First-principles data

Q: What does r²SCAN give for NbUCsO$_6$ (P2$_1$/c, monoclinic)?
A: The formation energy is -3.03 eV per atom.

Task: estimate the r²SCAN+U result for CrV5O12 (C2).
Answer: Curie temperature 126 K, mean field temperature 269 K, Curie Weiss temperature 167 K, magnon bandwidth 195 meV, spin wave stiffness 105 meV Å² and exchange stiffness 1.3 pJ/m

Q: What does r²SCAN give for Ni2Pd (I4/mmm)?
A: The permittivity at 633 nm (ε1) is -17 and the permittivity at 633 nm (ε2) is 16.

Task: estimate the r²SCAN result for Ga$_2$Ni$_3$Yb (P6/mmm, hexagonal).
Answer: electrons per atom (filled shells, Yb 5d) 2.0, band centre from the Fermi level (filled shells, Yb 5d) -3.79 eV, electrons per atom (filled shells, Yb 4f) 13.7, band centre from the Fermi level (filled shells, Yb 4f) -0.47 eV, electrons per atom (filled shells, Ni 3d) 8.9 and band centre from the Fermi level (filled shells, Ni 3d) -2.03 eV